We ran LDA on monoclinic Ir3RhSi4 (Pm, no. 6) and found that its DOS near EF (about ±0.4 eV) is 0.387 states/eV per atom. When Nb6CP2 (C2/m) is calculated with AM05, the DOS near EF (about ±0.4 eV) is 0.464 states/eV per atom. When hexagonal Zr3Ti3CoSe2 (P-62m, no. 189) is calculated with BLYP, the DOS near EF (about ±0.4 eV) is 0.871 states/eV per atom. We ran r²SCAN on Ta substituting for Zr (14-fold site) in Zr6CoGa2 (P-62m) (16.7% Ta) and found that its DOS near EF (about ±0.4 eV) is 0.951 states/eV per atom. We ran rev-vdW-DF2 on orthorhombic NbMo2ReS8 (Pmm2, no. 25) and found that its DOS near EF (about ±0.4 eV) is 0.389 states/eV per atom. We ran optB88-vdW on hexagonal ScPt2Sn (P63/mmc, no. 194) and found that its DOS near EF (about ±0.4 eV) is 0.436 states/eV per atom. When hafnium incorporated on the molybdenum sublattice (Hf_Mo) in tetragonal Ti2Mo2Rh (I4/mmm, no. 139) (1 out of 10) is calculated with HSE12s, the DOS near EF (about ±0.4 eV) is 0.404 states/eV per atom. We ran HSE on a neutral carbon monovacancy (V_C) (next to 6 Nb) in trigonal Hf2TaNb3C6 (P-3m1, no. 164) (48-site supercell) and found that its DOS near EF (about ±0.4 eV) is 0.248 states/eV per atom. We ran r²SCAN on monoclinic Nb2MoAl9 (C2/m, no. 12) and found that its DOS near EF (about ±0.4 eV) is 0.184 states/eV per atom, its DOS spin polarization near EF is 17.67 % and its maximum local spin moment is 0.505 Bohr magnetons. When a neutral phosphorus monovacancy (V_P) in tetragonal ScCu4P2 (P42/mnm, no. 136) (28-site supercell) is calculated with r²SCAN, the DOS near EF (about ±0.4 eV) is 0.300 states/eV per atom. We ran r²SCAN on cobalt incorporated on the rhodium sublattice (Co_Rh) in orthorhombic LaRhIn2 (Cmcm, no. 63) (1 out of 8) and found that its DOS near EF (about ±0.4 eV) is 0.435 states/eV per atom. We ran PBEsol+U on yttrium incorporated on the americium sublattice (Y_Am) in a sheet of americium(III) oxybromide (AmOBr) (25% Y doping) (remark: doubtful) and found that its DOS near EF (about ±0.4 eV) is 0.001 states/eV per atom. We ran HISS on orthorhombic BaSr2AlO (Pmmm, no. 47) and found that its DOS near EF (about ±0.4 eV) is 0.588 states/eV per atom. We ran r²SCAN on palladium incorporated on the niobium sublattice (Pd_Nb) in L12 NbRu3 (Pm-3m, no. 221) (1 out of 8) and found that its DOS near EF (about ±0.4 eV) is 1.054 states/eV per atom. When Y3PdZn3Ge2 (P31m) is calculated with r²SCAN, the DOS near EF (about ±0.4 eV) is 0.357 states/eV per atom. When tetragonal Zr2MnCu (P4/mmm, no. 123) is calculated with HSE, the DOS near EF (about ±0.4 eV) is 0.620 states/eV per atom.